Simulation summary

With Tersoff (force field), we obtain for zinc oxide (ZnO) (space group F-43m) ((111) in-plane biaxial strain of -1%) an E$_{strained}$ − E$_{unstrained}$ of 1.645 meV/atom and an average in-plane normal stress (+ tensile, − compressive) of -2.258 GPa.

Calculations on B3 AlP (sheared by +0.75% between the [001] and [110] axes) with DFT (r2SCAN) yield an E$_{strained}$ − E$_{unstrained}$ of 0.196 meV/atom and a stress in shear of 0.500 GPa.

With PET-MAD-S 1.6 (machine-learned potential), we obtain for fluorite-type LaH$_{2}$ ((001) in-plane biaxial strain of +1%) an E$_{strained}$ − E$_{unstrained}$ of 0.805 meV/atom and an average in-plane normal stress (+ tensile, − compressive) of 0.891 GPa.

Calculations on 2H-SiC (space group P63mc) (-1.5% biaxial strain in the (10-10) plane) with GFN1-xTB (tight binding) yield an E$_{strained}$ − E$_{unstrained}$ of 7.508 meV/atom and an average in-plane normal stress (+ tensile, − compressive) of -7.188 GPa.

Calculations on AlBN$_{2}$ (space group R3m) (under biaxial strain of +3% in the (0001) plane, other dimensions fixed) with PET-OMat-S (machine-learned potential) yield an E$_{strained}$ − E$_{unstrained}$ of 25.58 meV/atom and an average in-plane normal stress (+ tensile, − compressive) of 15.51 GPa.

Calculations on layered LiCoO2 (space group R-3m) (-2% biaxial strain in the (10-10) plane) with WC yield an E$_{strained}$ − E$_{unstrained}$ of 6.482 meV/atom and an average in-plane normal stress (+ tensile, − compressive) of -6.808 GPa.

With PET-OMAD-S (machine-learned potential), we obtain for InAlPAs (space group Pmm2) (under biaxial strain of -1.5% in the (001) plane, other dimensions fixed) an E$_{strained}$ − E$_{unstrained}$ of 5.217 meV/atom and an average in-plane normal stress (+ tensile, − compressive) of -2.394 GPa.

Calculations on BeZnSeTe (space group P3m1) ((0001) in-plane biaxial strain of -0.75%) with DFT (LDA) yield an E$_{strained}$ − E$_{unstrained}$ of 1.339 meV/atom and an average in-plane normal stress (+ tensile, − compressive) of -1.145 GPa.

Calculations on MgZnSe2 (space group R-3m) (+2.25% shear strain between [11-20] and [0001]) with SevenNet-l3i5 (machine-learned potential) yield an E$_{strained}$ − E$_{unstrained}$ of 0.339 meV/atom and a stress in shear of 0.261 GPa.

With DFT (PBEsol), we obtain for LiNbO2 (space group P63/mmc) (+1.5% biaxial strain in the (0001) plane, other dimensions held) an E$_{strained}$ − E$_{unstrained}$ of 6.667 meV/atom and an average in-plane normal stress (+ tensile, − compressive) of 7.960 GPa.

Calculations on rock-salt NaF (space group Fm-3m) (-1% uniaxial strain along [110]) with PET-OMat-S+D3(BJ) (machine-learned potential) yield an E$_{strained}$ − E$_{unstrained}$ of 0.305 meV/atom and a uniaxial stress (+ tensile, − compressive) of -0.786 GPa.

Calculations on NiAs-type IrSn ((0001) in-plane biaxial strain of +0.8%) with PET-OMat-S (machine-learned potential) yield an E$_{strained}$ − E$_{unstrained}$ of 1.614 meV/atom and an average in-plane normal stress (+ tensile, − compressive) of 1.578 GPa.

Calculations on rocksalt MgS (space group Fm-3m) (+1% [001] uniaxial strain) with DFT (r2SCAN) yield an E$_{strained}$ − E$_{unstrained}$ of 0.696 meV/atom and a uniaxial stress (+ tensile, − compressive) of 1.252 GPa.

With DFT (PBE), we obtain for rocksalt CaSe (+3% [001] uniaxial strain) an E$_{strained}$ − E$_{unstrained}$ of 6.495 meV/atom and a uniaxial stress (+ tensile, − compressive) of 2.492 GPa.

With PET-MAD-S 1.6 (machine-learned potential), we obtain for B$_{2}$NP (space group P-4m2) (uniaxially strained by +4.5% along [001], zero transverse strain) an E$_{strained}$ − E$_{unstrained}$ of 26.32 meV/atom and a uniaxial stress (+ tensile, − compressive) of 20.98 GPa.

With PET-OMAD-S (machine-learned potential), we obtain for LiBSiO$_{4}$ (space group I-4) ((001) in-plane biaxial strain of +1.6%) an E$_{strained}$ − E$_{unstrained}$ of 2.166 meV/atom and an average in-plane normal stress (+ tensile, − compressive) of 2.278 GPa.